First-principles data

According to HSE, orthorhombic K<sub>2</sub>Mg<sub>3</sub>SnP<sub>4</sub> in C222 has a theoretical band gap of 1.82 eV.

At the HSE level, wurtzite gallium monoarsenide in P6<sub>3</sub>mc shows a theoretical band gap of 1.43 eV. In experiments on GaAs (zincblende, F-43m), the band gap is 1.43 eV.

At the r²SCAN+rVV10 level, rhombohedral Pb<sub>3</sub>As<sub>2</sub>Te<sub>2</sub>S<sub>4</sub> in R-3m shows a theoretical band gap of 0.43 eV.

According to HSE, tetragonal Li<sub>2</sub>CdSiSe<sub>4</sub> in I-4 has a theoretical band gap of 3.50 eV.